Calculations on the ZnMgO₂ (1 1 0) surface in P4/mmm, No. 123 (4.3 Å film) with LDA yield an electron affinity χ of 3.58 eV. With HSE06@PBE, we obtain for the InRbS₂ (1 1 0) surface in I-42d, No. 122 (10.4 Å film) an electron affinity χ of 2.77 eV. Calculations on the α-tin (0 0 1) surface (9.8 Å film, hydrogen-capped) with PBE yield an electron affinity χ of 4.17 eV. With PBEsol+D3, we obtain for the wurtzite magnesium selenide (11-20) surface (10.5 Å film) an electron affinity χ of 3.43 eV. With PBEsol, we obtain for the SnSi₄C₂Ge₃ (0 1 0) surface in Cm, No. 8 (3.6 Å film) an electron affinity χ of 4.03 eV. With PBE, we obtain for the chalcopyrite magnesium silicon phosphide (1 1 0) surface (12.2 Å film) an electron affinity χ of 4.27 eV. Calculations on the Ga₅As₄Sb (11-20) surface in R3m, No. 160 (8.1 Å film) with WC yield an electron affinity χ of 3.90 eV. Experiment gives InSb (zincblende, F-43m) an electron affinity of 4.59 eV (298 K). Calculations on the wurtzite indium antimonide (10-10) surface (12.1 Å film) with HSE06 yield an electron affinity χ of 3.85 eV. With LDA, we obtain for the In₃As₂Sb (1 0 0) surface in I-4m2, No. 119 (8.8 Å film) an electron affinity χ of 4.21 eV. Calculations on the CaSrSbI (1 1 0) surface in P4/mmm, No. 123 (13.2 Å film) with PBE+D4 yield an electron affinity χ of 3.17 eV. Calculations on the magnesium metasilicate (1 0 0) surface in C2/m, No. 12 (20.7 Å film) with revPBE+D3(BJ) yield an electron affinity χ of 3.18 eV. With r2SCAN+rVV10, we obtain for a 2D slab of 2H-tungsten ditelluride in P6₃/mmc, No. 194 (3 layers) an electron affinity χ of 3.78 eV. Calculations on the Ca₂BaSb₂ (11-20) surface in P-3m1, No. 164 (10.2 Å film) with HSE06@PBE yield an electron affinity χ of 2.21 eV. Calculations on the β-silicon carbide (1 1 0) surface (20.1 Å film, hydrogen-capped) with PBE yield an electron affinity χ of 3.51 eV. With r²SCAN, we obtain for the Al₂GaAs₃ (1 0 0) surface in I-4m2, No. 119 (8.0 Å film) an electron affinity χ of 4.14 eV. With HSE06, we obtain for the (010) surface of alpha-PbF2 in Pnma (7.8 Å film) an electron affinity χ of 2.00 eV. With PBE+D3(BJ), we obtain for a sheet of MoSeTe in Cm (3 layers) (remark: doubtful) an electron affinity χ of 3.84 eV. Measurements on GeTe (R3m) find an electron affinity of 4.2 eV (2e+20 carriers per cm³, from Al-Al2O3-GeTe junction, tunnelling). Calculations on the rhombohedral germanium telluride (11-20) surface (8.4 Å film) with r²SCAN yield an electron affinity χ of 4.08 eV. Calculations on the AlGaIn₂N₄ (0 1 0) surface in Cm, No. 8 (5.0 Å film) with PBE yield an electron affinity χ of 4.61 eV. Calculations on the HZO (0 1 0) surface in Pmmn, No. 59 (7.2 Å film) with HSE06@PBE yield an electron affinity χ of 1.70 eV. Calculations on a 2D slab of Pt₂SnS₂Se₄ in C2, No. 5 (1 layer) with PBEsol yield an electron affinity χ of 4.26 eV. Calculations on a 2D slab of CdGeBrCl₅ with optB88-vdW (remark: doubtful) yield an electron affinity χ of 5.16 eV. Calculations on the (010) surface of CdHg2ZnS4 in Cm (6.2 Å film) with PBE yield an electron affinity χ of 4.44 eV. Calculations on a 2D slab of BiSnSbTe₄ with r²SCAN (remark: doubtful) yield an electron affinity χ of 4.29 eV.